DFT results

Compound; Space group; Case; Method; Remark; Result
Si(001)-(2×1)-H surface; -; "reaction Si2H6(g) + H* → Si2H5* + H2(g) (exchange with a surface group; the molecule's Si atom gives one of its own H atoms to the leaving group, and takes the surface's) at a surface Si atom, 2.36 nm² cell"; RPBE//r2SCAN+rVV10; not checked against measurements; "adsorption energy before reaction, E(adsorbed) − E(separated) 0.39 eV; reaction energy with both reactants and products at infinite separation 0.18 eV; reaction energy from separated reactants to adsorbed products, before desorption 0.25 eV; E_des of the gaseous product -0.08 eV"
(3-aminopropyl)triethoxysilane adsorbed on amorphous SiO2 with 4.1 OH per nm²; -; coverage 0.69 per nm², intact; ωB97M-V//r2SCAN+rVV10; "the same calculation in r2SCAN+rVV10 missed its lab check; one small patch, and a learned potential made the glass; the surface is metastable, as it has a lower form"; adsorption energy (negative if bound) -1.80 eV
the gas-phase reaction SiHMe(OEt)2 + HF → SiHF(OEt)2 + CH4; -; -; PBE0-D3(BJ); -; "size of the imaginary frequency along the reaction coordinate at the transition state 883 cm^-1; F-H distance of the breaking bond at the TS 1.216 angstrom; Si-C distance of the breaking bond at the TS 2.114 angstrom; internuclear distance of the partially formed C-H bond in the activated complex 1.308 angstrom; internuclear distance of the partially formed Si-F bond in the activated complex 2.021 angstrom"
reaction [Fe(H2O)6]³⁺ + CH3S⁻ ⇌ [Fe(CH3S)(H2O)5]²⁺ + H2O in aqueous solution; -; ligand, in any protonation state: methanethiolate; r2SCAN-D4/SMD//B3LYP-D4 with 12 explicit outer waters; "the same calculation in ωB97M-V/SMD missed its lab check; the method's mean absolute error on like measurements is 1.9 log units; a structure keeps a stray imaginary mode; a ligand is largely a radical, so the oxidation state is only formal"; base-10 logarithm of the binding constant K at 25 °C 11.8
sellaite (MgF2); -; Si_i; DD-RSH-CAM; "a lower state may be missing; this method missed its lab check"; "highest thermodynamically stable charge state 4 e; q_min (lowest stable charge state) -4 e"
antiparallel PtSe2/SnS2 heterobilayer (PtSe2 on top) sliding from AbC AcB to AbC BaC stacking; -; sites lettered from the bottom, anions in capitals, strained to a common lattice; DFT-LDA; "not checked against measurements; rough, as the gap is nearly or fully closed; the LDA lacks long-range dispersion"; interlayer binding energy (in AbC AcB stacking) 12.69 meV/Å²
the reaction Al(C2H5)3* + TaCl5* → Al(C2H5)3Cl* + TaCl4* on Al-terminated Al3Ta(110); -; -; RPBE//rev-vdW-DF2; "this method puts whole depositions too far uphill; the program warned about an electronic state"; ΔE of reaction with adsorbates at infinite separation -1.04 eV
B–Mo pair (neutral atoms, isolated); -; lowest electronic state found, relative to the separate atoms; scalar-relativistic PBE0; not checked against measurements; "V(r = 1.5 Å) -0.299 eV; V(r = 1.6 Å) -1.300 eV"
transition state of the gas-phase reaction Hf(CH3O)3Cp + cyclo[OSiH2OSiH2OSiH2] → Hf(OSiH2OSiH2OSiH2(cyclo[CHCHCHCHCH]))(CH3O)3; -; "singlet path; second reactant: a molecular model of a siloxane ring of three Si; surface modeled: silica"; ωB97X-D3(BJ); -; "r(Hf–C) for the bond being broken 2.55 angstrom; Mayer bond order of the breaking Hf–C bond 0.57; r(Si–O) for the bond being broken 1.87 angstrom; Mayer bond order of the breaking Si–O bond 0.65; length of the developing hafnium–oxygen bond 2.14 angstrom; Mayer bond order of the forming Hf-O bond 0.50"
zinc-blende Ge0.5Si0.5; F-43m, cubic; S_Ge; r2SCAN meta-GGA; -; "number of singly occupied orbitals in the +2 charge state 0.0; number of singly occupied orbitals in the +1 charge state 1; number of singly occupied orbitals in the 0 charge state 0.0; S site-projected magnetic moment inside the PAW augmentation sphere, defect charge +1 0.08 Bohr magnetons"
gas-phase reaction Pt(allyl)2 → Pt(allyl) + allyl; -; -; a collision-limit estimate on ωB97M-V//PBE0-D3(BJ); not checked against measurements; "upper limit of log10 k∞ (k∞ in s⁻¹) at 200 °C -22.5; upper limit of log10 k∞ (k∞ in s⁻¹) at 300 °C -14.9; upper limit of log10 k∞ (k∞ in s⁻¹) at 400 °C -9.6"
gaseous Sn(OtBu)4; -; name: tetrakis(tert-butoxo)tin; ωB97X-D3(BJ); -; "tin–oxygen distance (centre to ligand) 1.942 angstrom; minimum O-Sn-O angle 108 degrees; largest oxygen–tin–oxygen bond angle 113 degrees"
oxygen vacancy in amorphous In–Zn–O (In:Zn = 5:1); -; 174-atom sample no. 1; HISS + transition-state theory with r2SCAN prefactors; "a learned potential made the glass; not checked against measurements"; "activation energy E_a for diffusion of the defect with charge +2 between 100 and 400 °C 1.14 eV; log10 D_0 (cm²/s), q = +2, 100–400 °C -1.6"
normal O site near the interface of an amorphous HfO2 film on amorphous InGaZn4O7; -; 2.0 Å into the amorphous InGaZn4O7 from interface 2, total charge +1, reaction: O-H → H on another O, sought towards the channel's middle; HISS; "one path at one site in one model; the reactants have a lower arrangement; not checked against measurements"; "E_a,fwd 0.94 eV; energy change of the reaction (products minus reactants) -0.30 eV"
Cu_4 cluster on the clean InP(110) surface; -; lowest flat-lying form; r2SCAN+rVV10; -; "shortest Cu-Cu distance in the cluster 2.28 angstrom; shortest bond length to surface P 2.19 angstrom; sum of the Bader charges of the cluster atoms 0.22 e; Hirshfeld-partitioned net spin moment on the supported cluster 0.0 Bohr magnetons; cluster–support adhesion energy, E_adh (gas-phase cluster fixed in the adsorbed geometry as reference, positive for binding) 6.86 eV"
t-ZrO2; -; Pb_Zr; HSE06 hybrid DFT; this charge state isn't settled; "distance between Pb and its nearest neighbor O in the +2 charge state 2.07 angstrom; magnitude of the Pb displacement from its lattice site for defect charge +2 0.05 angstrom; distance between Pb and its nearest neighbor O in the 0 charge state 2.09 angstrom; magnitude of the Pb displacement from its lattice site for defect charge 0 0.00 angstrom; distance between Pb and its nearest neighbor O in the -2 charge state 2.40 angstrom; magnitude of the Pb displacement from its lattice site for defect charge -2 0.00 angstrom"
gaseous SnF4(OH2); -; name: aquatetrafluorotin; ωB97M-V//ωB97X-D3(BJ); DFT may falsely share the charge between the ion's pieces; energy change of the cation on relaxation from the neutral geometry (cation consists of weakly bound fragments) -1.91 eV
SiH2N(C(CH3)(NCH3))(CH3) adsorbed on Ru/Si-terminated CsCl-type RuSi(110); -; -; optB88-vdW//rev-vdW-DF2; the same calculation in rev-vdW-DF2 missed its lab check; formation energy relative to CH4(g), NH3(g), SiH4(g) and H2(g) 1.92 eV
sublimation Ga2(C3H7S)6(s) → Ga2(C3H7S)6(g) (C3H7S has SMILES CC(C)[S-]); -; molecular crystal, space group P-1, 1 formula unit per primitive cell, hypothetical packing copied from the Al analogue, an ordered model of a disordered crystal; r2SCAN+rVV10//rev-vdW-DF2; the same calculation in rev-vdW-DF2 missed its lab check on differences between like compounds; "static-lattice sublimation energy 162.7 kJ mol⁻¹; subl. enthalpy (298 K, ΔE_static − 2RT approximation) 157.7 kJ mol⁻¹"
uncovered (110) face of tungsten; -; "surface W atom (bonded to H and 10 W, and to C and Al of the adsorbate; 0.1 Å above the adsorbate-free surface's top heavy atom) beside reacted AlEt3 (split into C2H5Al (on W) and 2 × C2H5 (on W)), coverage 0.88 per nm²"; r2SCAN ΔSCF on r2SCAN+rVV10 geometries; "its lab check passed, but had no case like this; other products may be lower"; "Fermi-referenced W 4f7/2 XPS binding energy calibrated to a single measured peak 31.34 eV; W 4f7/2 core-level shift with respect to the substrate line -0.05 eV; initial-state component of the W 4f7/2 binding energy shift with respect to the substrate line 0.08 eV; final-state relaxation term in BE(W 4f7/2) − BE(substrate W 4f7/2) -0.13 eV"
first intermediate in the aqueous cleavage of the Si-Ge bond of SiH2F-GeH3 (a cluster model of SiGe) by water; -; "3 further explicit waters, in pure water, associative path; at this point: adduct"; ωB97M-V/SMD//B3LYP-D4; -; "Si-Ge Wiberg bond order (bond to the leaving group) 0.93; net atomic charge of the silicon centre from intrinsic atomic orbitals 0.97 e; IAO partial charge of the leaving germanium atom 0.14 e; Wiberg bond order of the new Si–O bond 0.45"
m-ZrO2 (space group P21/c) with substitutional Y at 12.5% of cation sites and F at 6.25% of anion sites; -; stress-free, one quasi-random Zr28Y4O60F4 cell; HSE06 hybrid DFT; not checked against measurements; ε_∞ (mean) 4.29
bare Ge(100), with buckled dimers (p(2×2)); -; "surface Ge atom (bonded to 3 Ge, and to O of the adsorbate; 3.3 Å below the adsorbate-free surface's top heavy atom) beside reacted O2 (split into 2 × O (on Ge)), coverage 0.78 per nm²"; r2SCAN on r2SCAN+rVV10 geometries; other products may be lower; "ground-state Bader charge of Ge 0.48 e; final-state partial charge on Ge from Bader analysis, including the charge of the core hole 0.28 e"
gas-phase dissociative electron attachment e⁻ + SiPh → Si⁻ + Ph; -; -; r2SCAN-D4//ωB97X-D3(BJ); not checked against measurements; minimum energy thermochemically required for the reaction at 0 K 1.86 eV
ordered Hf0.5Zr0.5O2; Pc, monoclinic; nearest-neighbor H_i–H_i pair, polar orthorhombic phase, Hf and Zr in alternate (001) planes, charge -1, spin 1/2, about C1 symmetry, nucleus: Zr with 1 H at 2.10 Å and 7 O at 2.10 to 2.37 Å, with the most spin; DD-PBE0 on HSE06 geometries; "not checked against measurements; this charge is never the stable one"; ⁹¹Zr nuclear quadrupole coupling constant (NQCC) 29.8 MHz
decomposition of adsorbed cyclo[CH(SiH3)CHCHCHCH] to adsorbed cyclo[CH(SiH2)CHCHCHCH] and adsorbed H on Si-terminated IrSi(011) (cell axes b < a < c); -; -; rev-vdW-DF2; "this method missed its lab check; it probably has a faster way to split; DFT didn't follow the whole path"; "activation energy (E_a) relative to the adsorbed reactant state 0.79 eV; transition-state energy relative to the gas-phase reactant -0.91 eV"
Ir(acac)3 adsorbed on Ir(111) precovered with 1.9 acac per nm²; -; 1.61 nm² cell, acac: acetylacetonate; rev-vdW-DF2; "this method missed its lab check on clean surfaces; it binds differently on the clean surface"; ΔE_ads relative to the clean surface (positive = weaker adsorption) 1.17 eV
cyclo[C(CHCH3)CHCHCHCH] adsorbed on Si-terminated CoSi2(111) precovered with 16.1 Si per nm²; -; 1.49 nm² cell; rev-vdW-DF2; "this method missed its lab check on clean surfaces; the clean surface's cell may differ in width"; ΔE_ads relative to the clean surface (positive = weaker adsorption) -0.36 eV
gaseous (tert-butylimido)tris(diethylamido)niobium (Nb(NtBu)(NEt2)3); -; N atom (bonded to C and Nb), isolated molecule; r2SCAN+rVV10; -; "interatomic distance between bonded N and C atoms 1.44 angstrom; interatomic distance between bonded N and Nb atoms 1.77 angstrom"
H2S adsorbed on bare NiSi(010), in the setting Pnma, whose b is the shortest axis; -; coverage 0.89 per nm², reacted: split into SH (on Si) and H (on Si), 1 S-H bond opened; r2SCAN+rVV10; "not checked against measurements; the thin slab distorts; the surface is metastable, as it has a lower form; other products may be lower"; reaction energy for chemisorption from the gas, with reaction at the surface (negative = exothermic) -2.02 eV
gas-phase reaction SnCl2 + H2O → SnCl(OH) + HCl; -; -; transition-state theory on CCSD(T)//ωB97M-V; "not checked against measurements; the saddle lies below the separated products; the barrier from the reactants' complex may be much higher"; "log10 of the effective first-order rate constant in s⁻¹ for 100 Pa of coreactant at 200 °C -0.3; log10 of the effective first-order rate constant in s⁻¹ for 100 Pa of coreactant at 300 °C 0.2; log10 of the effective first-order rate constant in s⁻¹ for 100 Pa of coreactant at 400 °C 0.6"
tetragonal (P42/nmc) Hf0.5Zr0.5O2:Ba with Ba at a cation-site fraction of 3.12% and compensating V_O at an O-site fraction of 1.56%; -; clamped to the polar phase's (001) plane at -3% biaxial strain, in its own lowest orientation, one quasi-random Zr16Hf15BaO63 cell; r2SCAN+rVV10; the tetragonal cell is distorted, and is tetragonal only on average; "effective number of nearest neighbors of Ba 8.2; d_mean(Ba), bond length 2.614 angstrom; effective number of nearest neighbors of Hf 6.5; d_mean(Hf), bond length 2.112 angstrom; effective number of nearest neighbors of Zr 6.5; d_mean(Zr), bond length 2.126 angstrom"